DFT results

MoN (P63/mmc, No. 194), neutral Va_N defect, supercell of 32 atoms by LDA => electronic density of states near the Fermi level (within about 0.4 eV) 0.410 states/eV per atom
YPd3N2I2 (Cc, No. 9), Br_I defect (3-fold site), 1-in-8 replacement by PBE => electronic density of states near the Fermi level (within about 0.4 eV) 0.395 states/eV per atom